{"formula": "amorphous oxide of Ga and Zn in the atomic ratio 5:1", "case": "O atom (bonded to 3 Ga; to 3 Ga and 1 Zn without the defect; 3.09 Å from the defect) at an O vacancy (charge +2; the missing O was bonded to 2 Ga and 1 Zn; nearest metals Zn at 2.2 Å, Ga at 2.4 Å, Ga at 2.9 Å, Zn at 3.3 Å and Ga at 3.3 Å)", "xc": "HSE06 on r2SCAN geometries", "remark": "such values missed their lab check; a learned potential made the glass; includes a lasting rearrangement of the glass", "¹⁷O C_Q [MHz]": 4.44}
{"formula": "amorphous oxide of In and Zn in the atomic ratio 1:1", "case": "H atom (neighbours In at 1.79 Å (which has 5 O); nearest O at 2.86 and 2.91 Å) at interstitial H (charge -1; as H on metal; nearest metals In at 1.8 Å, Zn at 2.6 Å, In at 3.1 Å, Zn at 3.1 Å and Zn at 3.1 Å)", "xc": "HSE06 on r2SCAN geometries", "remark": "such values missed their lab check, which had only other elements; a learned potential made the glass; usually not the lowest form at this charge", "NQCC C_Q for ²H [MHz]": 0.051, "EFG tensor asymmetry": 0.03}
{"formula": "AlGa₃P₄", "sg": "#215", "case": "substitutional antimony impurity at the phosphorus site, an ordered alloy", "xc": "HSE", "stable dopant charge state q (the only one) [e]": 0.00}
{"formula": "CHCNH adsorbate on the Co/Si-terminated CoSi₂(110) facet", "xc": "rev-vdW-DF2", "d_min(C–Si), adsorbate C to surface Si [angstrom]": 1.91, "d_min(C–Co), adsorbate C to surface Co [angstrom]": 1.86, "d_min(N–Si), adsorbate N to surface Si [angstrom]": 1.85, "r(C–H) within the adsorbate [angstrom]": 1.10, "C–C bond length in the adsorbate [angstrom]": 1.37, "r(C–N) within the adsorbate [angstrom]": 1.31}
{"formula": "amorphous In-Ga oxide (In:Ga = 1:5)", "case": "O atom (neighbours Ga at 1.81 Å (which has 4 O), Ga at 1.84 Å (4 O), Ga at 2.06 Å (6 O)), defect-free, quenched sample 3, 1 eV broadening, energy scale calibrated to ZnO's measured peak", "xc": "r2SCAN with half a core hole", "remark": "such values missed their lab check; a learned potential made the glass", "oxygen K-edge photoabsorption onset (defined by σ reaching 0.25 Mb) [eV]": 532.84, "centre of gravity of the oxygen K-edge X-ray absorption spectrum over 528–548 eV [eV]": 539.43, "photon energy of the 1st of 2 absorption maxima at the oxygen K edge [eV]": 535.8, "position of the 2nd of 2 oxygen K-edge absorption peaks [eV]": 539.3}
{"formula": "sapphire (Al₂O₃)", "case": "substitutional manganese impurity at the aluminum site, charge +1, spin 3/2, about C3 symmetry, nucleus: Al with 6 O at 1.84 to 1.99 Å, 2.82 Å from the atom with the most spin, mean of 3 alike", "xc": "PBEsol on HSE06 geometries", "e²qQ/h of ²⁷Al [MHz]": -1.96, "integrated spin magnetization in the atom's Voronoi volume [electrons]": 0.004}
{"formula": "Ni at the coincidence boundary between Rh (111) and TiN (001)", "case": "substituting on the most compressed Rh site, one solute atom per 1.00 nm², matched at 16:11 surface cells, rotated by 4.3°, TiN strained by 2.4% and -0.8%", "xc": "r²SCAN", "remark": "not checked against measurements; an idealized interface, with no sites tried inside the TiN", "E_seg relative to a substitutional site in bulk Rh (negative if bound) [eV]": -0.15}
{"formula": "a shorted capacitor of polar (Pca21) Hf0.5Zr0.5O2 (111) between Pt(111) electrodes", "case": "6 cation planes thick, ordered alloy, fcc Pt strained to fit the film, abrupt single-domain model, polarization counted from cubic fluorite, with Y in place of all the outermost cations and 1/2 O removed for each outermost cation at its top interface, polarized toward the top interface", "xc": "PBEsol on r2SCAN+rVV10 geometries", "remark": "the same calculation in HSE06 missed its lab check; an electrode reconstructed", "conduction-band offset from the electrode Fermi level (P away from the interface) [eV]": 2.07, "electron barrier height for polarization directed toward the interface [eV]": 2.40, "φ_Bp at the interface where P points from the electrode into the film [eV]": 1.89, "Φ_p (P pointing toward the interface) [eV]": 1.56}
{"formula": "near-interfacial H_i defect in an a-HfO₂/a-Al₂O₃ stack", "case": "1.9 Å into the amorphous Al2O3 from interface 1, bonded to 1 O at charge +1, bonded to 2 Al at charge -1, Fermi level at the VBM of amorphous HfO2, against H2 molecules", "xc": "HSE", "remark": "one site in one model; not converged with the cell's size; not checked against measurements", "formation energy for a defect charge of -1 [eV]": 4.34}
{"formula": "Si₂H₆ on F-precovered Rh(111) (11.9 F/nm²)", "case": "1.01 nm² cell", "xc": "rev-vdW-DF2", "remark": "this method missed its lab check on clean surfaces; an adsorbed state may be short-lived; it may split as it lands", "ΔE_ads (negative for stable adsorption) [eV]": -1.01}
{"formula": "ZrHfO₄", "sg": "#7", "case": "tungsten–carbon defect pair (W_Hf–C_O), polar orthorhombic phase, Hf and Zr in alternate (001) planes, charge +1, spin 1/2, on the O site with 2 Hf and 1 Zr at a mean 2.11 Å, about C1 symmetry, nucleus: O with 1 Hf at 2.14 Å, 2 Zr at 2.17 to 2.30 Å, 1 W at 2.18 Å and 1 O at 2.44 Å, 2.59 Å from the atom with the most spin", "xc": "PBEsol on HSE06 geometries", "remark": "this charge is never the stable one", "isotropic ¹⁷O hyperfine constant A_iso [MHz]": -24.9, "anisotropic part b of the ¹⁷O hyperfine interaction (A∥ = a_iso + 2b) [MHz]": -11.0, "¹⁷O quadrupole coupling constant [MHz]": -3.32, "integrated spin magnetization in the atom's Voronoi volume [electrons]": 0.074}
{"formula": "amorphous 2:1:2 indium-gallium-zinc oxide", "case": "O atom (bonded to 2 In, 1 Ga and 1 Zn; to 3 In and 1 Ga without the defect; 3.30 Å from the defect) at an O vacancy with one H 3.2 Å away (charge -1; as H on metal; the missing O was bonded to 1 In, 1 Ga and 2 Zn; the metals nearest to the vacant site are Ga at 1.5 Å, In at 1.9 Å, Zn at 2.2 Å, In at 3.0 Å and In at 3.6 Å)", "xc": "HSE06 on r2SCAN geometries", "remark": "such values missed their lab check; a learned potential made the glass; metals trap two of the electrons, and in HSE06 such forms are almost never as stable as charge +1", "¹⁷O C_Q [MHz]": 3.93}